Calculations on YScCO (P63mc) with hybrid DFT (HSE06) yield a stiffness matrix element C13 of 95.82 GPa, a stiffness matrix element C33 of 246.1 GPa, a stiffness matrix element C44 of 66.98 GPa, a Hill-averaged Poisson ratio of 0.286, an aggregate compressional wave velocity V_P of 7.361 km/s and a v_t (polycrystal) of 4.029 km/s.
Calculations on CaLu2O4 (Fd-3m) with TASK (remark: doubtful) yield a directionally averaged hole effective mass (harmonic mean) of 1.861 mₑ.
Calculations on Hf2V2C3 (I4/mmm) with BEEF-vdW yield a D(E) averaged from about 0.2 eV below to about 0.2 eV above E_F of 0.790 states/eV per atom.
With DFT (PBEsol), we obtain for CaTaP2 (R-3m) a Debye temperature derived from elastic moduli of 397.9 K.